Calculated properties

Task: estimate the SG4 result for Hf2TiSe4Te2 in P3m1 (+6.75% shear strain between [11-20] and [0001]).
Answer: theoretical band gap 0.00 eV

Task: estimate the HISS result for PtPd₂Zn in Pmmm (at the lattice parameters of PtPd₂Al).
Answer: theoretical band gap 0.00 eV

Q: What does HSE03+SOC give for ordered AuTe₀.₅Se₀.₂₅S₀.₂₅ in Cm (remark: doubtful: it relaxed to a cell whose proportions differ from the given one's by over 8%)?
A: The theoretical band gap is 0.00 eV.

Q: What does HSE06 hybrid DFT give for NaLi3Te2 in P-4m2?
A: The theoretical band gap is 3.34 eV.

Task: estimate the DD-r2SCANH result for Pb4AtI7 in Cm.
Answer: theoretical band gap 3.27 eV

Q: What does PBEsol+DMFT give for CsCl-type ScRu?
A: The theoretical band gap is 0.00 eV.

Task: estimate the r2SCAN meta-GGA result for LiScAgAl in F-43m.
Answer: theoretical band gap 0.00 eV

Task: estimate the rVV10 result for Sn2PtS4Se2 in C2/m (-1% biaxial strain in the (100) plane).
Answer: theoretical band gap 0.20 eV

Task: estimate the DFT-LDA result for Cu₂CrS₄ in I-42m (P = 4 GPa).
Answer: theoretical band gap 0.18 eV

Task: estimate the N12-SX result for Fr5CuO2Te in P4/mmm.
Answer: theoretical band gap 1.51 eV

Task: estimate the r2SCAN meta-GGA result for ordered CaZnGe₀.₅Sn₀.₅ in P-6m2 (at the lattice parameters of Sr₂Zn₂GeSn).
Answer: theoretical band gap 0.00 eV

Q: What does HISS give for Zn₅SnSi in P4/mmm?
A: The theoretical band gap is 0.00 eV.

Task: estimate the MS0 result for GaIn₂BP₄ in Amm2.
Answer: theoretical band gap 0.80 eV

Task: estimate the DD-r2SCANH result for Ca₆ZrSe₈ in Fm-3m (-1.5% (001) biaxial strain).
Answer: theoretical band gap 3.09 eV

Task: estimate the r2SCAN+D3(BJ)-ATM result for Sr₂ZnO₂Br₂ in C2/m.
Answer: theoretical band gap 4.32 eV

Q: What does DFT (PBEsol) give for TiPd5Sb in P4/mmm?
A: The theoretical band gap is 0.00 eV.